Simulation summary

With RPBE, we obtain for ordered KTa0.5Nb0.5O3 (R3m, #160) (biaxially strained by +1.5% in the (0001) plane) (remark: doubtful) a hole eff. mass (directional harmonic avg.) of 1.683 m₀.